[r2SCAN meta-GGA] InGaZnO4 in a low-density amorphous state at 5.24 g/cm³, O atom (bonded to 1 In, 1 Ga and 2 Zn; 3.82 Å from the defect) at an O vacancy holding two H (charge +2; as one H on metal and a hydroxyl; the missing O was bonded to 1 In, 1 Ga and 1 Zn; nearest metals Ga at 1.6 Å, Zn at 2.0 Å, Zn at 3.0 Å, In at 3.0 Å and In at 3.6 Å) (remark: such values missed their lab check; a learned potential made the glass): nuclear quadrupole coupling constant C_Q of ¹⁷O = 2.41 MHz, EFG asymmetry parameter η = 0.40